Calculated properties

## Cu6NbVSe8 [P-42m]
r²SCAN results
mean Bader charge on copper atoms: 0.37 e
mean Bader charge on niobium atoms: 1.54 e
mean Bader charge on vanadium atoms: 1.36 e
mean Bader charge on selenium atoms: -0.64 e